r2SCAN molecular dynamics gives the recoil ejection of SiCl from the surface of Cl/Si(100)-(2×1) (two Cl per dimer, one on each atom) (kick 50° from the outward normal at a random open azimuth to the group SiCl as a whole, which has 3 Si-Si bonds to the surface and whose Si lies 1.94 Å below the highest atom, 1.18 nm² cell at 0 K, one trajectory after a recoil of 8.587 eV, the departing fragment being the kicked atoms with any ligands that hung on them, less any that have broken away) (remark: may be off, as the trajectory didn't conserve energy well) a force pulling the departing fragment back (at 589.18 fs) of 0.75 eV/Å. r2SCAN+rVV10 gives one selenium atom on free-standing monolayer hexagonal BN with a 21.8° tilt boundary made of pentagons and heptagons, with N–N bonds (two-sided asymmetry of the relaxed defect, with one side defined as upper) (remark: r2SCAN+rVV10 missed the one such barrier measured; bonds of the sheet break open) an energy relative to the free atom (at the transition state for passing through) of 2.68 eV and an energy relative to an adatom on the pristine sheet (at the transition state for passing through) of 3.13 eV. r2SCAN+rVV10//rev-vdW-DF2 gives SiHI2 adsorbed on Si-terminated RhSi(011) (MnP type, axes b < a < c) carrying 8.8 preadsorbed Cl per nm² (surface cell area 1.58 nm²) (remark: the same calculation in rev-vdW-DF2 missed its lab check on clean surfaces; an adsorbed state may be short-lived) a change in adsorption energy from the clean surface (positive if weaker) of 0.72 eV. HSE06+D3(BJ) gives the S_O substitutional defect near the interface of amorphous HfO2 on 1L WS2 (site in the amorphous HfO2 film, 1.3 Å off interface 1, CN = 3 (Hf)) (remark: one site in one model; includes a wider rearrangement of the stack; this method missed its lab check; includes rebonding) a mass-weighted displacement ΔQ between the charge states (+2/0) of 11.7 amu^½ Å.